Simulation summary

orthorhombic silver selenide(010) surface (Cmcm), 7.8 Å film by DFT (PBEsol) => ionization potential 5.2 eV
WSeTe (P63mc), under -1.5% of biaxial strain in the (0001) plane by DFT (PBE) => computed widest gap near the Fermi level 0.783 eV, computed gap between filled and empty levels 0.783 eV